First-principles data

DFT-r2SCAN gives the point defect Ru_Ni in rhombohedral perovskite NiLaO₃ (25% Ru doping) a near-Fermi-level density of states (DOS, window half-width ≈ 0.4 eV) of 0.211 states/eV per atom, a spin polarization around the Fermi energy of -26.55 % and a M_tot per cell of 7.907 μ_B.
B3PW91 gives La₃Ba₃As₂PSe₃ in No. 8 a V/N of 32.7 Å³/atom.
PET-OMat-S (machine-learned potential) gives Fe₂WV in No. 123 (remark: without LO-TO splitting) a highest phonon wavenumber at q = 0 (without LO–TO splitting) of 273 cm-1.
DFT-PBEsol predicts that the point defect W_Al (site 2 of 2) in D022 vanadium trialuminide in No. 139 (16.7% W doping) has a near-Fermi-level density of states (DOS, window half-width ≈ 0.4 eV) of 0.677 states/eV per atom.
DFT-r2SCAN predicts that TaTi₂ZrN₄ in No. 10 has a lattice parameter a of 5.346 angstrom, a lattice parameter b of 3.089 angstrom and a length of lattice vector c of 5.353 angstrom.
DFT-r2SCAN gives ZnAg₄ in No. 12 a near-Fermi-level density of states (DOS, window half-width ≈ 0.4 eV) of 0.261 states/eV per atom.
DFT-r2SCAN predicts that a (010) slab of CrSrBaO₄ in No. 11 (t_film = 14.4 Å) has an electron affinity of 2.42 eV.
DFT-r2SCAN predicts that a (001) slab of In₂IrBa in No. 63 (t_film = 16.1 Å) has an E_surf of 0.80 J/m².
r2SCAN+SOC predicts that the (110) surface of Sc5ZrRh4 in P4/mmm (9.0 Å film) has a work function φ of 3.86 eV.
DFT-r2SCAN gives CoTaTi₂ in No. 123 a V/N of 15.2 Å³/atom.
B3LYP gives Mg2TeCl2 in R-3m a calculated maximum bandgap in the neighbourhood of the Fermi energy of 2.490 eV and a calculated energy gap between occupied and unoccupied states of 2.490 eV.
DFT-PBEsol predicts that the neutral point defect V_Ca (site 2 of 2) in BiCa₂Sb in No. 160 (32-atom supercell, elemental reference states) has a formation enthalpy of 2.65 eV.
DFT-HSE06 gives Al substituting for Au in TiAu4 in I4/m (6.25% Al) (remark: doubtful: the average over energy may be far from the value at the Fermi level itself, and can even change the other way) a near-Fermi-level density of states (DOS, window half-width ≈ 0.4 eV) of 0.488 states/eV per atom.
PET-OMat-S (machine-learned potential) gives Ba2CdAsP in Ima2 an arithmetic mean of the Voigt and Reuss shear moduli of 14.78 GPa, a VRH Young's modulus of 39.18 GPa, a maximum zone-centre vibrational frequency of the computational cell of 229.1 cm-1, an energy of mixing ΔE_mix (reference states: Ba₂CdAs₂ and Ba₂CdP₂, both in space group Ibam) of 1.743 meV per atom, a Poisson's ratio ν_H in the Hill approximation of 0.325 and a longitudinal wave velocity of the polycrystalline aggregate of 3.368 km s⁻¹.
DFT (LDA) gives Pb substituting for Al (site 3 of 5) in InAl5Sb6 in Pm (1 in 10) a calculated energy gap between occupied and unoccupied states of 0.000 eV.
DFT-HSE06 predicts that a (100) slab of Mo₃WNb in No. 107 (t_film = 11.1 Å) has a work function φ of 3.85 eV.
r2SCAN+SOC gives Sb substituting for S (4-fold site) in TiVS3 in P21/m (1 in 18) a near-Fermi-level density of states (DOS, window half-width ≈ 0.4 eV) of 0.627 states/eV per atom.
AK13 gives the point defect Au_Zn (site 3 of 3) in ordered AgCd₀.₅Zn₁.₅GaS₄ in No. 1 (1 out of 6) a calculated maximum bandgap in the neighbourhood of the Fermi energy of 2.432 eV and a calculated energy gap between occupied and unoccupied states of 0.000 eV.
DFT-PBEsol predicts that the neutral point defect Nb_Zr (site 2 of 2) in NbTi₃Zr₂N₆ in No. 156 (48-atom supercell, elemental reference states) has a formation enthalpy of 1.25 eV.
PBE0+SOC gives ordered AgInSe₁.₅Te₀.₅ in No. 5 a calculated maximum bandgap in the neighbourhood of the Fermi energy of 1.496 eV and a calculated energy gap between occupied and unoccupied states of 1.496 eV.
DFT-PBEsol predicts that a (110) slab of CsCl-type TlSm (t_film = 13.7 Å) has an avg. NN distance r_NN of 3.325 angstrom, a film thickness (nucleus to nucleus) of 10.96 angstrom and a shortest interatomic distance of 3.306 angstrom.
DFT-r2SCAN gives the (100) surface of Ag2GeO3 in Cmc21 (9.7 Å film) an avg. NN distance r_NN of 1.897 angstrom, a film thickness (nucleus to nucleus) of 7.917 angstrom and a shortest interatomic distance of 1.737 angstrom.
DFT-HSE06 predicts that Ge substituting for Bi (5-fold site) in SrPd2Bi2 in P-1 (1 in 12) has a near-Fermi-level density of states (DOS, window half-width ≈ 0.4 eV) of 0.377 states/eV per atom.
DFT-r2SCAN gives Ru₆NbTa₂Ti₃ in No. 42 a near-Fermi-level density of states (DOS, window half-width ≈ 0.4 eV) of 1.037 states/eV per atom.
AM05 gives B2 NiMn in Pm-3m a near-Fermi-level density of states (DOS, window half-width ≈ 0.4 eV) of 0.802 states/eV per atom, a spin polarization around the Fermi energy of -41.90 % and a max. atomic spin moment m_s of 3.397 μ_B.
r2SCAN+D3(BJ)-ATM gives HgK₂SeTe in No. 11 a m_e* of 0.21 m_0.
DFT-r2SCAN gives a (110)-oriented film of Fe₅O₈ (thickness ~10 Å, S replacing the outermost O atoms) a net magnetization of 1.54 μB/atom.
PET-OMat-S (machine-learned potential) predicts that W substituting for Nb in TaNbMo6 in P4/mmm (1 in 4) has a substitutional energy of 0.18 eV.
r2SCAN+rVV10 gives Al₂CoS₄ in No. 141 (remark: not the ground state) a max. atomic spin moment m_s of 2.419 μ_B.
MS1 predicts that a neutral Ta-on-Nb antisite in Ta6Nb in R-3 (35-atom cell, Ta-rich) (remark: doubtful: it includes the strain energy of another functional's geometry) has a formation enthalpy of 0.10 eV.
DFT-HSE06 predicts that Ta₂ZnN₄ in No. 141 has a calculated maximum bandgap in the neighbourhood of the Fermi energy of 1.057 eV and a calculated energy gap between occupied and unoccupied states of 1.057 eV.
DFT-r2SCAN predicts that the point defect Re_Al in zinc blende aluminum arsenide (1 out of 27) has a calculated maximum bandgap in the neighbourhood of the Fermi energy of 0.641 eV and a calculated energy gap between occupied and unoccupied states of 0.508 eV. When undoped AlAs (F-43m) is measured, the band gap is 2.2 eV (298 K).